First-principles data

Q: What does r²SCAN give for a (100)-oriented surface of lanthanum bismuth oxide La2Bi4O9 (C2, #5) (remark: may be polar)?
A: The surface energy per unit area is 0.63 J m⁻².

Task: estimate the r²SCAN+rVV10 result for inverse perovskite strontium lithium hydride.
Answer: E_f -0.63 eV per atom

Task: estimate the Boltzmann equation in r²SCAN+rVV10, with Mg's mass set to 65.4 result for ordered Mg0.5Cd0.5Sb (P2_1/c, #14) (temperature: 300, mass of: Mg, mass: 65.4).
Answer: r2SCAN Boltzmann-transport lattice thermal conductivity κ_lat at room temperature, averaged over x, y and z, with the mass of one element artificially changed 1.51 W/m-K, r2SCAN Boltzmann-transport lattice thermal conductivity κl along the best-conducting direction at room temperature after mass substitution on one element 1.62 W/m-K, minimum over directions of the lattice thermal conductivity κl at room temperature from r2SCAN Boltzmann transport with mass substitution on one element 1.41 W/m-K, κ_lat anisotropy ratio (max/min) at room temperature from the r2SCAN phonon BTE with mass substitution on a single element 1.15, κ_lat (avg., isotopically pure, 300 K, r2SCAN-BTE, mass of one element modified) 1.51 W/m-K and mean fractional linewidth ⟨Γ/ω⟩ at room temperature from the phonon BTE (r2SCAN, one element assigned a different mass) 3.65 %

Q: What does phonons alone in r²SCAN, at 300 K give for KSc4B4O2N (P-3m1, #164) (spin-orbit: if heavy)?
A: The intrinsic (phonon-limited) resistivity ρe-ph at room temperature (r²SCAN plus SOC correction, if any) is 74.17 μΩ-cm and the r2SCAN electron mean free path at room temperature, including any spin-orbit correction is 4.5 nm.